Computed values

Within r²SCAN, a Ga atom (bonded to 4 O; 3.28 Å from the defect) at an O vacancy holding two H (charge +2; as one H on metal and a hydroxyl; the missing O was bonded to 1 In, 1 Ga and 1 Zn; nearest metals Zn at 1.9 Å, In at 2.1 Å, Ga at 2.7 Å, Zn at 3.4 Å and Zn at 3.4 Å) in InGaZnO₄ (amorphous, low density, 5.53 g/cm³) (remark: not checked against measurements; a learned potential made the glass; without the cell's charged background, about 0.2 eV higher per unit of positive charge; with the core hole its sign may differ) is found to have an initial-state contribution to the Ga 1s binding energy shift from the average over Ga atoms in the defect-free film of -0.05 eV and a Ga 1s binding energy shift in the initial-state approximation, relative to the same atom without the defect of 0.10 eV.